First-principles data

| formula | space group | case | theory | remark | average in-plane stress (tensile positive) [GPa] |
|---|---|---|---|---|---|
| GaIn2Te3 | P-3m1 | (0001)-plane biaxial strain: -2% | r²SCAN | - | -1.455 |
| Al5Mn | P-62m | (0001)-plane biaxial strain: +1.5% | GGA-PBEsol | - | 3.826 |
| ordered Cd0.5Zn0.5In2O4 | R3m | biaxially strained by +1.6% in the (0001) plane, cell otherwise fixed | GGA-PBEsol | - | 5.192 |
| SiO2 | Cc | (010)-plane biaxial strain: +1.6% | BKS (force field) | doubtful: it relaxed to a cell whose proportions differ from the given one's by over 8% | 2.419 |
| Hg3BeS4 | I-42m | biaxially strained by +1% in the (001) plane, cell otherwise fixed | GGA-PBEsol | - | 1.405 |
| NaH3N3C3O3Cl | R3m | -1.5% biaxial strain in the (0001) plane | DFT-LDA | - | -1.169 |
| wurtzite InSb | - | biaxially strained by -4.5% in the (0001) plane, cell otherwise fixed | r²SCAN | - | -5.956 |
| ZnSr2O3 | Pnma | biaxially strained by +2% in the (100) plane, cell otherwise fixed | r²SCAN | - | 3.810 |
| Sc2Sr3O6 | I4/mmm | biaxially strained by +2.4% in the (001) plane, cell otherwise fixed | GGA-PBEsol | - | 5.994 |
| SnCaKRbO4 | P2/m | (001)-plane biaxial strain: +3% | GGA-PBEsol | - | 5.277 |
| Cu2BaGeS3Se | P1 | (100)-plane biaxial strain: -2% | PET-OMat-S (machine-learned potential) | doubtful: the cells may differ in a second way, such as a distortion that only some of them made, so their differences needn't come from the stated change | -0.498 |
| ordered Si0.5Ge0.5O2 | Cc | (001)-plane biaxial strain: +1.6% | rigid-ion Morse (force field) | doubtful | 3.487 |